First-principles data

YRhSi3 [Cmmm]
functional: DFT-r2SCAN
nearest-neighbour spacing d(Si–Si): 2.33 Å
nearest-neighbour Rh–Si distance: 2.34 Å
nearest-neighbour Y–Si distance: 3.04 Å

KSr3RhO6 [R-3c, #167]
functional: DFT-r2SCAN
net magnetic moment μ: 0.0 μB per atom